Computed values

[rVV10] Zr4SnSe10 (space group C2/m): density of states within about 0.4 eV of the Fermi energy = 0.171 states/eV per atom
[AM05] La3Y2ScTe6 (space group C2/m): density of states within about 0.4 eV of the Fermi energy = 0.677 states/eV per atom
[r2SCAN meta-GGA] TaCo (space group P63/mmc), neutral Co-on-Ta antisite (16-fold site), 36-atom cell: density of states within about 0.4 eV of the Fermi energy = 1.066 states/eV per atom
[DFT-LDA] ZrNi4In (space group F-43m), Sn substituting for In (SnIn), x_Sn = 12.5%: density of states within about 0.4 eV of the Fermi energy = 0.858 states/eV per atom
[r2SCAN+SOC] ordered Ta0.25Nb0.75W (space group Pmmm), Mo substituting for W (MoW) (next to 8 Nb), x_Mo = 6.25%: density of states within about 0.4 eV of the Fermi energy = 0.735 states/eV per atom
[GGA-PBEsol] TiAl2 (space group Cmmm), V substituting for Ti, 1 in 12: density of states within about 0.4 eV of the Fermi energy = 0.489 states/eV per atom
[r2SCAN+rVV10] ordered WS0.5Te1.5 (space group Pm): density of states within about 0.4 eV of the Fermi energy = 0.216 states/eV per atom
[HSE06 hybrid DFT] La5Zn2Sn (space group I4/mcm), neutral La vacancy (VLa) (14-fold site), 32-atom supercell: density of states within about 0.4 eV of the Fermi energy = 0.952 states/eV per atom
[r2SCAN meta-GGA] Ba4GeP (space group P4/mmm), C substituting for P (CP), 1 of 4 replaced: density of states within about 0.4 eV of the Fermi energy = 0.492 states/eV per atom
[AM05] MgYCu (space group Pbcm), Al substituting for Mg (AlMg), 1 of 8 replaced: density of states within about 0.4 eV of the Fermi energy = 0.706 states/eV per atom
[r2SCAN+D3(BJ)] 4Hb-tantalum(IV) selenide: density of states within about 0.4 eV of the Fermi energy = 0.527 states/eV per atom
[r2SCAN meta-GGA] FePt2Ni (space group P4/mmm), neutral Ni vacancy, 32-atom cell: density of states within about 0.4 eV of the Fermi energy = 0.637 states/eV per atom, DOS spin polarization near E_F = -53.89 %, net magnetic moment of the simulation cell (spin only) = 40.21 μB, maximum site-projected spin moment = 3.456 μB